When a short-circuited NbN(111)/Al$_{0.86}$Sc$_{0.14}$N(0001)/NbN(111) capacitor with a wurtzite film and Nb-terminated electrodes (single-domain film of 8 cation layers, zigzag-chain ordering of the minority cation, abrupt interfaces, rocksalt NbN coherently strained to the film) is calculated with HSE06 band edges on the r²SCAN+rVV10 line-up (remark: this method missed its lab check), the electron barrier height for polarization directed away from the interface is 1.40 eV, the electron SBH at the interface on the head side of the polarization vector is 2.43 eV, the hole barrier height for polarization directed away from the interface is 3.50 eV and the hole Schottky barrier height with polarization pointing toward the interface is 2.46 eV.

When a Gd-for-Sn substitution (Gd$_{\mathrm{Sn}}$) in ordered inverse spinel Zn$_{2}$SnO$_{4}$ (#91) (optimal growth conditions for doping, Gd at -8.25 eV and Sn at -3.41 eV on a chemical-potential scale where the pure elements are 0) is calculated with r²SCAN with HSE06 band edges (remark: the guest's 4f shell is frozen; not checked against measurements), the defect formation energy at the valence band maximum (q = +1) is 2.99 eV, the defect formation energy at the valence band maximum (q = -1) is 4.31 eV and the energy of defect formation with the Fermi level at the gap centre is 2.68 eV.

We ran r²SCAN + T-matrix and Boltzmann transport on P on O's site in monoclinic HfO2 (P21/c) (threefold O site, charge -1, P relaxed off the site, no free-carrier scattering, 1e20 defects/cm³) (remark: this method missed its lab check on dopants that give free carriers; the defect's scattering is probably a little low; the host's anharmonic force constants fit less well than usual) and found that its mean phonon scattering rate at 1.5 THz due solely to defect-induced IFC changes is 5.6 ns⁻¹, its mean phonon scattering rate at 2 THz due solely to defect-induced IFC changes is 33 ns⁻¹, its mean phonon scattering rate at 3 THz due solely to defect-induced IFC changes is 79 ns⁻¹, its mean phonon scattering rate at 4 THz due solely to defect-induced IFC changes is 80 ns⁻¹, its mean phonon scattering rate at 6 THz due solely to defect-induced IFC changes is 130 ns⁻¹ and its mean phonon scattering rate at 8 THz due solely to defect-induced IFC changes is 140 ns⁻¹.

We ran r²SCAN on HSE06 geometries on the Ta–Zn complex (Ta$_{\mathrm{Sn}}$–Zn$_{\mathrm{Sn}}$) in cassiterite (SnO$_{2}$) (charge 0, spin 1/2, about Cs symmetry, nucleus: Sn with 6 O at 2.05 to 2.08 Å, 4.8 Å from the atom with the most spin, mean of 2 alike) and found that its spin-up minus spin-down electron count in the atom's Voronoi cell is 0.000 electrons.

When the Mg–H complex (Mg$_{\mathrm{Si}}$–H$_{\mathrm{i}}$) in β-Si$_{3}$N$_{4}$ (N↑ − N↓ equivalent to 1 μB at q = 0 and 0 μB at q = -1, higher-lying local minimum at q = 0) is calculated with HISS + one-dimensional multiphonon theory with HSE06 coupling (remark: from an extrapolated curve; near or past the s-wave limit, so it only shows fast capture; such values missed their lab check badly, and real capture can be far faster), the hole capture cross section by direct multiphonon emission at room temperature for the defect in charge state -1 is 3.2e-12 cm².

When a w-GaN(0001) capacitor (Ir(111) electrodes, shorted, V = 0) (8 cation planes in the film, lattice mismatch taken up by straining the fcc iridium, sharp-interface monodomain model) is calculated with self-consistent HSE06 on r²SCAN+rVV10 geometries (remark: the same calculation in HSE06 missed its lab check; in GaN, electron barriers came out too high and hole barriers too low; a hybrid is unreliable in the metal), the electron barrier height for polarization directed away from the interface is 1.75 eV, the electron SBH at the interface on the head side of the polarization vector is 2.26 eV, the hole barrier height for polarization directed away from the interface is 1.50 eV and the hole Schottky barrier height with polarization pointing toward the interface is 0.99 eV.

When B on N's site next to a vacancy of N in h-BN (P63/mmc) (at the measured lattice, charge 0, spin 1/2, about Cs symmetry, nucleus: B with 1 N at 1.49 Å and 1 B at 1.63 Å, 1.63 Å from the atom with the most spin) is calculated with hybrid DFT (HSE06) (remark: the sign means little, as η is near 1), the ¹¹B quadrupolar coupling constant C$_{Q}$ is 3.50 MHz and the asymmetry parameter η is 0.99.

We ran RPBE on r²SCAN+rVV10 geometries on a w-AlN(0001) capacitor (Pt(111) electrodes, shorted, V = 0) (8 cation planes thick, fcc Pt strained to fit the film, abrupt single-domain model, with 1 N added for each outermost cation at its top interface, at the bottom electrode) (remark: the same calculation in r2SCAN+rVV10 missed its lab check; an electrode reconstructed; includes any change in the interface's bonding) and found that its Φ$_{n}$(P away from electrode) − Φ$_{n}$(P toward electrode) is -0.08 eV.

When an O dangling bond (backed by one Ge) with added H near the interface of GeO2 on Ge(001) (d$_{int}$ = 5.0 Å (in a-GeO$_{2}$, from interface #2)) is calculated with DFT (r2SCAN) (remark: one site in one model; a lower structure may be missing; not checked against measurements), the H binding energy with respect to the isolated atom, Fermi energy at the valence-band edge of Ge (positive if binding is favourable) is 4.98 eV, the binding energy E$_{b}$ with respect to a free H atom (E$_{F}$ at Ge mid-gap, E$_{b}$ > 0 if bound) is 4.85 eV and the E$_{bind}$ (isolated H atom reference, E$_{F}$ = E$_{CBM}$(Ge), > 0 if bound) is 4.71 eV.

When the reaction Al-N + H2S → Al-SH + H-N of one molecule with one Al-N bond in a-AlN (at one 1.84 Å bond picked for a low transition state, with the attacked Al bonded to 4 N, and the leaving N to 4 Al at angles of 87°, 119° and 125° to the bond, before the molecule comes) is calculated with r²SCAN+rVV10 (remark: a learned potential made the glass), the net Bader charge of the aluminum atom under attack is 2.40 e and the QTAIM charge of the leaving N atom is -2.40 e.

When Pd on Ga's site in beta-Ga2O3 (C2/m) (on the Ga site with 6 O neighbours at a mean 2.00 Å, net spin 0 μB at charge +1 and 1 μB at charge 0) is calculated with HISS + one-dimensional multiphonon theory with HSE06 coupling (remark: the host also self-traps holes; such values missed their lab check badly, and real capture can be far faster), the hole capture cross section by direct multiphonon emission at room temperature for the defect in charge state 0 is 8.4e-20 cm².

When the reaction AsH2C(CH3)3(g) + CH3* → AsHC(CH3)3* + CH4(g) (exchange with a surface group; the molecule's H atom bonds to the surface group's C atom, and the rest of the molecule stays on the surface) at a surface In atom on otherwise clean InAs(110) surface (with an H-terminated As neighbour, 1.57 nm² supercell) is calculated with HSE06-D3(BJ)//r²SCAN+rVV10 (remark: not checked against measurements), the E$_{ads}$ before reaction (negative = bound) is -1.26 eV, the reaction energy after desorption of the gaseous product, relative to the separated reactants is -1.30 eV, the E(adsorbed products) − E(separated reactants), before desorption is -1.57 eV and the desorption energy E$_{des}$ (gaseous product) is 0.27 eV.

We ran r²SCAN-D4//ωB97X-D3(BJ) on gaseous Ge(OH)(iPr-amd) (name: (N,N'-diisopropylacetamidinato)(hydroxo)germanium) (remark: not checked against measurements; the ion is at best metastable; a dipole-bound anion wouldn't show in this basis) and found that its adiabatic EA with rearrangement of the anion is 0.09 eV.

We ran HSE06 on r²SCAN geometries on an O atom (bonded to 2 In and 2 Zn; 2.77 Å from the defect) at interstitial H (charge -1; as a hydroxyl; nearest metals Zn at 2.5 Å, Zn at 2.5 Å, In at 2.7 Å, In at 2.9 Å and Zn at 3.0 Å) in amorphous indium zinc oxide with an atomic In:Zn ratio of 1:2 (remark: such values missed their lab check; a learned potential made the glass; it may ionize in a larger cell; metals trap two of the electrons, and in HSE06 such forms are almost never as stable as charge +1; includes a lasting rearrangement of the glass) and found that its ¹⁷O quadrupole coupling constant (C_Q) is -2.09 MHz.

When O-site N near the a-Al$_{2}$O$_{3}$/a-InGaZn$_{4}$O$_{7}$ interface (a-InGaZn$_{4}$O$_{7}$ side, 6.4 Å from interface 1, local coordination 1 Ga + 1 In + 2 Zn) is calculated with TASK (remark: one site in one model; one charge is only metastable; the glass itself may hold the carrier; includes a wider rearrangement of the stack; not converged with the cell's size; the same calculation in HSE06 missed its lab check), the (+4/+3) charge transition level above the VBM of amorphous InGaZn$_{4}$O$_{7}$ is -0.53 eV.

When a coherent, periodic (111) multilayer of perovskite-phase SrZrO$_{3}$ and BaZrO$_{3}$ (3 cation planes alternating with 1, P21 cell under zero external stress) is calculated with DFT (PBEsol) (remark: not checked against measurements), the lowest Γ-point optical phonon frequency (40-atom cell, no LO-TO splitting) is 75 1/cm and the highest Γ-point optical phonon frequency (40-atom cell, without LO-TO splitting) is 779 1/cm.

We ran LAK ΔSCF on r²SCAN geometries on an In atom (with a share of the trapped electrons; neighbours O at 2.07, 2.15 and 2.34 Å; H at 2.00 Å; nearest metal In at 2.92 Å; 1.66 Å from the defect) at an O vacancy with one H 2.1 Å away (charge -1; as H on metal; the missing O was bonded to 3 In and 1 Zn; the metals nearest to the vacant site are In at 1.6 Å, In at 1.8 Å, Zn at 2.4 Å, In at 2.8 Å and In at 3.5 Å) in a-InGaZnO (In:Ga:Zn = 10:1:1) (remark: not checked against measurements; a learned potential made the glass; it may ionize in a larger cell; metals trap two of the electrons, and in HSE06 such forms are almost never as stable as charge +1; without the cell's charged background, about 0.2 eV higher per unit of positive charge) and found that its ΔE$_{B}$(In 3d) with respect to the pristine-film In average is -0.50 eV.

We ran PBE0-D3(BJ)//ωB97X-D3(BJ) on the gas-phase dissociative electron attachment e⁻ + Mo(PMe3)2 → Mo(PMe3)⁻ (as loosely held pieces) + PMe3 (remark: not checked against measurements) and found that its thermochemical threshold at 0 K is 0.77 eV.

We ran rev-vdW-DF2//r²SCAN+rVV10 on the etch step (*O)SiF3 + HF(g) + NH3(g) → *OH + NH3(g) + SiF4(g) (HF breaking the last Si-O back bond, with NH3 as the proton's relay; once the site has reacted with 2 HF) on a-SiO$_{2}$ slab carrying 1.4 free OH per nm² of surface (reaction site: Si, initial bonds to F: 1.56, 1.57 and 1.58 Å, to O: 1.59 Å, bond broken: 1.59 Å, cell area: 1.45 nm²) (remark: r2SCAN+rVV10 missed its lab check on barriers; a barrierless path may exist; a higher saddle may lie on the way; one patch of a glass that a learned potential made; one site of one small amorphous model; the saddle covers only a later part of the step; the saddle covers only part of the step; the surface is metastable, as it has a lower form) and found that its reverse barrier from the adsorbed products is 0.06 eV.

When Mg on Ti's site next to a vacancy of O in rutile TiO2 (P42/mnm) (charge -1, spin 1/2, about C1 symmetry, nucleus: Ti with 6 O at 1.88 to 2.02 Å, 2.93 Å from the atom with the most spin) is calculated with DD-PBE0 on HSE06 geometries (remark: not checked against measurements), the ⁴⁷Ti quadrupolar coupling constant is 15.5 MHz.

When an O atom (bonded to 1 In and 2 Ga; 3.15 Å from the defect) at an O vacancy holding one H (charge -1; as H on metal; the missing O was bonded to 1 In and 2 Ga; nearest metals Ga at 1.6 Å, Ga at 1.6 Å, In at 2.3 Å, In at 3.4 Å and Ga at 3.6 Å) in amorphous indium gallium oxide with an atomic In:Ga ratio of 1:1 is calculated with HSE06 on r²SCAN geometries (remark: such values missed their lab check; a learned potential made the glass; metals trap two of the electrons, and in HSE06 such forms are almost never as stable as charge +1), the ¹⁷O quadrupole coupling constant (C_Q) is 5.21 MHz.

We ran r²SCAN on a learned potential's geometries on one nitrogen atom introduced into the amorphous TaC structure (mean across supercells) (remark: the chain of hops may not join up in DFT; an unconverged hop may be higher; a learned potential made the glass) and found that its average hopping distance along the lowest-barrier endless path is 1.3 angstrom.

When the Al–Mn complex (Al$_{\mathrm{Ga}}$–Mn$_{\mathrm{Ga}}$) in alpha-GaN (charge 0, spin 2, about Cs symmetry, nucleus: Ga with 4 N at 1.95 Å, 3.18 Å from the atom with the most spin, mean of 2 alike) is calculated with r²SCAN on HSE06 geometries (remark: the sign means little, as η is near 1), the C$_{Q}$(⁶⁹Ga) is -2.14 MHz.

When an O atom (bonded to 1 Ga and 3 Zn; 3.70 Å from the defect) at an O vacancy (charge 0; the missing O was bonded to 2 Ga and 1 Zn; nearest metals Ga at 1.7 Å, Zn at 1.7 Å, Ga at 2.4 Å, Ga at 3.2 Å and Ga at 3.5 Å) in amorphous gallium zinc oxide with an atomic Ga:Zn ratio of 2:1 is calculated with HSE06 on r²SCAN geometries (remark: such values missed their lab check; a learned potential made the glass), the ¹⁷O quadrupole coupling constant (C_Q) is -1.98 MHz.